Simulation summary

## barium copper silver antimonide Ba2CuAg3Sb4 [P-4m2]
r2SCAN+rVV10 results
Im ε_inter at ħω = 0.5 eV: 27
Im ε_inter at ħω = 0.75 eV: 18
Im ε_inter at ħω = 1 eV: 7.9
Im ε_inter at ħω = 1.25 eV: 4.5
Im ε_inter at ħω = 1.5 eV: 3.3
Im ε_inter at ħω = 2 eV: 10

## intermetallic AgIn2Ga9 [P4/mmm]
DFT-r2SCAN results
Im ε_inter at ħω = 3 eV: 6.7
Im ε_inter at ħω = 5 eV: 1.9

## intermetallic HfZr5Ga3 [P63/mcm]
DFT-r2SCAN results
Im ε_inter at ħω = 0.5 eV: 26
Im ε_inter at ħω = 0.75 eV: 21
Im ε_inter at ħω = 1 eV: 24
Im ε_inter at ħω = 1.25 eV: 25
Im ε_inter at ħω = 1.5 eV: 20
Im ε_inter at ħω = 2 eV: 20

## Ti2TaB4 [Immm]
DFT-r2SCAN results
Im ε_inter at ħω = 3 eV: 16
Im ε_inter at ħω = 5 eV: 9.3

## intermetallic TaMn2Ni9 [P4/mmm]
DFT-r2SCAN results
Im ε_inter at ħω = 3 eV: 21
Im ε_inter at ħω = 5 eV: 7.3

## intermetallic TiNb2In [P4/mmm]
DFT-r2SCAN results
Im ε_inter at ħω = 3 eV: 18
Im ε_inter at ħω = 5 eV: 7.5

## hafnium nickel phosphide Hf2NiP2 [P63/mmc]
DFT-r2SCAN results
Im ε_inter at ħω = 3 eV: 12
Im ε_inter at ħω = 5 eV: 8.6

## intermetallic Ba2PtAg3In4 [P-4m2]
DFT-r2SCAN results
Im ε_inter at ħω = 0.5 eV: 67
Im ε_inter at ħω = 0.75 eV: 45
Im ε_inter at ħω = 1 eV: 33
Im ε_inter at ħω = 1.25 eV: 30
Im ε_inter at ħω = 1.5 eV: 22
Im ε_inter at ħω = 2 eV: 11

## intermetallic Ba2PtZn7 [P-4m2]
DFT-r2SCAN results
Im ε_inter at ħω = 3 eV: 6.8
Im ε_inter at ħω = 5 eV: 4.9

## CuZn6Ga [P4/mmm]
DFT-r2SCAN results
Im ε_inter at ħω = 3 eV: 10
Im ε_inter at ħω = 5 eV: 2.7

## intermetallic Co5Ni [Cmmm]
DFT-r2SCAN results
Im ε_inter at ħω = 0.5 eV: 69
Im ε_inter at ħω = 0.75 eV: 44
Im ε_inter at ħω = 1 eV: 30
Im ε_inter at ħω = 1.25 eV: 25
Im ε_inter at ħω = 1.5 eV: 21
Im ε_inter at ħω = 2 eV: 18

## VFeSb [F-43m]
DFT-r2SCAN results
Im ε_inter at ħω = 0.5 eV: 72
Im ε_inter at ħω = 0.75 eV: 38
Im ε_inter at ħω = 1 eV: 18
Im ε_inter at ħω = 1.25 eV: 10
Im ε_inter at ħω = 1.5 eV: 11
Im ε_inter at ħω = 2 eV: 14

## actinium rhodium bromide Ac2RhBr [R-3m]
r2SCAN+rVV10 results
Im ε_inter at ħω = 0.5 eV: 48
Im ε_inter at ħω = 0.75 eV: 26
Im ε_inter at ħω = 1 eV: 17
Im ε_inter at ħω = 1.25 eV: 11
Im ε_inter at ħω = 1.5 eV: 7.1
Im ε_inter at ħω = 2 eV: 8.8

## uranium molybdenum carbide UMoC2 [Pnma]
DFT-r2SCAN results
Im ε_inter at ħω = 3 eV: 16
Im ε_inter at ħω = 5 eV: 12

## Ti2GeH [I4/mcm]
DFT-r2SCAN results
Im ε_inter at ħω = 3 eV: 13
Im ε_inter at ħω = 5 eV: 10

## Rb4PbPa3O12 [Im-3m]
DFT-r2SCAN results
Im ε_inter at ħω = 3 eV: 0.93
Im ε_inter at ħω = 5 eV: 4.5

## Mg6Ag5Au [Cmmm]
DFT-r2SCAN results
Im ε_inter at ħω = 0.5 eV: 28
Im ε_inter at ħω = 0.75 eV: 23
Im ε_inter at ħω = 1 eV: 16
Im ε_inter at ħω = 1.25 eV: 11
Im ε_inter at ħω = 1.5 eV: 13
Im ε_inter at ħω = 2 eV: 18

## intermetallic V2RhIr [Amm2]
DFT-r2SCAN results
Im ε_inter at ħω = 3 eV: 36
Im ε_inter at ħω = 5 eV: 12

## vanadium chromium boride VCrB [Pnma]
DFT-r2SCAN results
Im ε_inter at ħω = 0.5 eV: 78
Im ε_inter at ħω = 0.75 eV: 51
Im ε_inter at ħω = 1 eV: 40
Im ε_inter at ħω = 1.25 eV: 33
Im ε_inter at ħω = 1.5 eV: 32
Im ε_inter at ħω = 2 eV: 28

## scandium hafnium phosphide Sc2HfP [Cmcm]
DFT-r2SCAN results
Im ε_inter at ħω = 3 eV: 11
Im ε_inter at ħω = 5 eV: 8.5

## intermetallic ZrZn8 [I4/mmm]
DFT-r2SCAN results
Im ε_inter at ħω = 3 eV: 22
Im ε_inter at ħω = 5 eV: 6.3

## Mn [Im-3m]
DFT-r2SCAN results
Im ε_inter at ħω = 3 eV: 6.6
Im ε_inter at ħω = 5 eV: 10

## Sr2PdPt3Si4 [P-4m2]
DFT-r2SCAN results
Im ε_inter at ħω = 3 eV: 6.7
Im ε_inter at ħω = 5 eV: 5.8

## L10 MnIr [P4/mmm]
DFT-r2SCAN results
Im ε_inter at ħω = 0.5 eV: 28
Im ε_inter at ħω = 0.75 eV: 27
Im ε_inter at ħω = 1 eV: 26
Im ε_inter at ħω = 1.25 eV: 25
Im ε_inter at ħω = 1.5 eV: 28
Im ε_inter at ħω = 2 eV: 43